| crystal | system | functional | remark | energy measured from the midpoint of the two neighbouring charge states' energies (never thermodynamically stable if positive) [eV] |
|---|---|---|---|---|
| a-InGaZnO4 model prepared by cooling at 270 K/ps | O vacancy holding one H (charge 0; as H on metal; the missing O was bonded to 2 In and 1 Ga; nearest metals In at 2.0 Å, Zn at 2.2 Å, Zn at 2.6 Å, Zn at 2.7 Å and Ga at 2.9 Å) | HSE06 hybrid DFT | not checked against measurements; a learned potential made the glass; it may ionize in a larger cell | -0.04 |